Computed values

LAK ΔSCF on r2SCAN geometries run on a-InGaZnO4 (cooling rate 270 K/ps), O atom (neighbours Ga at 1.89 Å (which has 5 O), Ga at 1.92 Å (4 O), Zn at 1.93 Å (4 O); 3.53 Å from the defect) at interstitial H (charge -1; as H on metal; nearest metals Ga at 1.7 Å, Zn at 1.8 Å, Zn at 2.6 Å, In at 3.0 Å and Ga at 3.1 Å) (remark: not checked against measurements; a learned potential made the glass; usually not the lowest form at this charge; without the cell's charged background, about 0.2 eV higher per unit of positive charge) finished: core-electron binding energy shift ΔCEBE of O 1s from the O mean in the defect-free film = -0.17 eV